Q: What does DFT (PBEsol) give for NaTe (space group Pbam)?
A: The V/N is 27.7 Å³ per atom.

Q: What does HSE06 hybrid DFT give for Ni5Cu2 (space group Immm)?
A: The calculated energy gap is 0.00 eV.